With r²SCAN+rVV10, we obtain for a surface Pd atom (bonded to 9 Pd, and to Si of the adsorbate; level with the adsorbate-free surface's top heavy atom; one of 2 alike) beside reacted SiH2I2 (split into SiH (on Pd), H (on Pd) and 2 × I (on Pd)) on Pd(111) (clean surface) (areal coverage of 0.95 per square nanometer) (remark: other products may be lower) a shortest Pd–Pd bond of 2.70 Å, a length of the longest palladium–palladium bond of 2.87 Å and a Pd(surface)-Si(adsorbate) bond distance of 2.24 Å.